crystal & symmetry & case & method & remark & ionization potential (IP) [eV] \\
\hline
(010) Br$_{2}$ClRb surface & Cm & film thickness 12.8 Å & mTASK & - & 6.91 \\
BaCdOPo & P63mc & (11-20) surface, 11.1 Å film & DFT (PBEsol) & - & 4.48 \\
(010) Cd$_{2}$CuGaS$_{4}$ surface & Cm & film thickness 5.8 Å & r2SCAN meta-GGA & - & 5.06 \\
(110) AuLiS$_{2}$ surface & C2/m & film thickness 12.6 Å & HSE06 hybrid DFT & - & 5.91 \\
Al$_{2}$MgSe$_{4}$ & R-3m & isolated sheet, 2 layers thick & r²SCAN+D3(BJ) & - & 5.17 \\
(101) digallium pentatelluride surface & I4/m & film thickness 20.6 Å & DFT-LDA & - & 5.37 \\
germanium phosphide & R-3m & isolated sheet, 4 layers thick & HSE06+D3(BJ) & - & 5.19 \\
O$_{4}$Sn$_{3}$Zn & Amm2 & isolated sheet, 2 layers thick & rVV10 & doubtful & 4.57 \\